Ti2NbSi2 in P4/mbm was studied in DFT-r2SCAN, where its mean imaginary dielectric constant ε₂ due to interband transitions at wavelengths of 800 to 2500 nm equals 35.
GeSbTe in Pnna was studied in r²SCAN+rVV10, where its mean atomic volume equals 32 Å³/atom.
C7H6N2S2 in P21/c was studied in r²SCAN+rVV10, where its m_e* equals 2.80 m_e.
Within r²SCAN shifted to the HSE06 gap, LaAc4N5 in I4 is found to have a RI (long-wavelength limit) of 2.74, an optical permittivity ε_opt of 7.48, a RI at 589 nm of 2.85, a birefringence in the long-wavelength limit of 0.175, a birefringence at 589 nm of 0.058 and a lowest photon energy with direct absorption coefficient α_dir ≥ 1 μm⁻¹ of 1.11 eV.